MoO2Cl2 adsorbed on a full inhibitor layer of aniline (bound by aniline + OH* → C6H6N* + H2O; 4.2 per nm²) on a-HfO2 slab with 6.7 surface OH per nm² (surface cell area 1.19 nm², p = 10 Pa) was studied in transition-state theory on HSE06-D3(BJ)//r2SCAN+rVV10 (remark: not checked against measurements; one patch of a glass that a learned potential made; with estimated vibrations), where its base-10 logarithm of the equilibrium fractional coverage of the intact adsorbate at 400 °C, without reactions equals -9.0.
Within transition-state theory on rev-vdW-DF2//r2SCAN+rVV10, HfI4 adsorbed on a full inhibitor layer of butanal (bound by butanal → C4H7O* + ½ H2; 4.0 per nm²) on bare W(110) (1.48 nm² cell, gas at 10 Pa) (remark: not checked against measurements; with estimated vibrations) is found to have a base-10 logarithm of the equilibrium fractional coverage of the intact adsorbate at 250 °C, without reactions of -11.7.
Within transition-state theory on r2SCAN+rVV10, GeCl4 adsorbed on H/Ge(100)-(2×1) at one H per dimer atom (surface cell area 1.28 nm², p = 10 Pa) (remark: not checked against measurements) is found to have a base-10 logarithm of the equilibrium fractional coverage of the intact adsorbate at 250 °C, without reactions of -9.1.
MoOCl4 adsorbed on a-Al2O3 slab with 7.2 surface OH per nm² (surface cell area 1.11 nm², p = 10 Pa) was studied in transition-state theory on rev-vdW-DF2//r2SCAN+rVV10 (remark: not checked against measurements; includes a surface proton's move; one patch of a glass that a learned potential made; the slab has a lower form), where its base-10 logarithm of the equilibrium fractional coverage of the intact adsorbate at 250 °C, without reactions equals -2.3.
Within transition-state theory on rev-vdW-DF2//r2SCAN+rVV10, dichlorobis(cyclopentadienyl)hafnium adsorbed on a full inhibitor layer of acetylacetone (enol) (bound by Hacac → C5H7O2* + ½ H2; 2.5 per nm²) on bare Ru(0001) (1.57 nm² cell, gas at 10 Pa) (remark: not checked against measurements; with estimated vibrations) is found to have a base-10 logarithm of the equilibrium fractional coverage of the intact adsorbate at 250 °C, without reactions of -6.6.
Trimethylaluminium adsorbed on a full inhibitor layer of bis(dimethylamino)dimethylsilane (bound by SiMe2(NMe2)2 + H* → SiC4H12N* + C2H7N; 2.1 per nm²) on amorphous SiO2 with 4.1 OH per nm² (1.45 nm² cell, gas at 10 Pa) was studied in transition-state theory on HSE06-D3(BJ)//r2SCAN+rVV10 (remark: not checked against measurements; one patch of a glass that a learned potential made; the slab has a lower form; with estimated vibrations), where its base-10 logarithm of the equilibrium fractional coverage of the intact adsorbate at 250 °C, without reactions equals -3.1.
Bis(dimethylamino)dimethylsilane adsorbed on a-Ta2O5 slab with 4.7 surface OH per nm² (surface cell area 1.27 nm², p = 10 Pa) was studied in transition-state theory on rev-vdW-DF2//r2SCAN+rVV10 (remark: not checked against measurements; one patch of a glass that a learned potential made; the slab has a lower form), where its base-10 logarithm of the equilibrium fractional coverage of the intact adsorbate at 250 °C, without reactions equals -4.7.
Bis(ethylbenzene)molybdenum adsorbed on a full inhibitor layer of bis(dimethylamino)dimethylsilane (bound by SiMe2(NMe2)2 → SiC4H12N* + C2H6N*; 1.1 per nm²), less one molecule per cell, on bare (100) face of TiN (surface cell area 1.78 nm², p = 10 Pa) was studied in transition-state theory on rev-vdW-DF2//r2SCAN+rVV10 (remark: not checked against measurements; a structure isn't fully relaxed; with estimated vibrations), where its base-10 logarithm of the equilibrium fractional coverage of the intact adsorbate at 250 °C, without reactions equals -7.8.
Within transition-state theory on optB88-vdW//r2SCAN+rVV10, (cyclopentadienyl)tris(dimethylamido)hafnium adsorbed on AlN(0001), with NH2 on three in four of the top Al atoms and NH3 on the rest (1.00 nm² cell, gas at 10 Pa) (remark: not checked against measurements; the polar slab has an unscreened field) is found to have a base-10 logarithm of the equilibrium fractional coverage of the intact adsorbate at 250 °C, without reactions of -6.5.
MoCl5 adsorbed on a full inhibitor layer of butyl(dimethylamino)dimethylsilane (bound by SiMe2(nBu)(NMe2) → SiC8H20N* + ½ H2; 2.0 per nm²), less one molecule per cell, on bare Mo(110) (1.54 nm² cell, gas at 10 Pa) was studied in transition-state theory on rev-vdW-DF2//r2SCAN+rVV10 (remark: not checked against measurements; with estimated vibrations), where its base-10 logarithm of the equilibrium fractional coverage of the intact adsorbate at 400 °C, without reactions equals 0.0.
Within transition-state theory on ωB97M-V//r2SCAN+rVV10, MoO2Cl2 adsorbed on a full inhibitor layer of acetic acid (bound by AcOH + OH* → C2H3O2* + H2O; 3.4 per nm²), less one molecule per cell, on amorphous WO3 with 4.1 × 10¹⁴ OH/cm² (model of W native oxide) (surface cell area 1.46 nm², p = 10 Pa) (remark: not checked against measurements; one patch of a glass that a learned potential made; with estimated vibrations) is found to have a base-10 logarithm of the equilibrium fractional coverage of the intact adsorbate at 400 °C, without reactions of -7.3.
(cyclopentadienyl)tris(dimethylamido)hafnium adsorbed on a full inhibitor layer of acetic acid (bound by AcOH → C2H3O2* + ½ H2; 6.7 per nm²), less one molecule per cell, on bare Cu(111) surface (surface cell area 1.48 nm², p = 10 Pa) was studied in transition-state theory on rev-vdW-DF2//r2SCAN+rVV10 (remark: not checked against measurements; with estimated vibrations), where its base-10 logarithm of the equilibrium fractional coverage of the intact adsorbate at 250 °C, without reactions equals -11.4.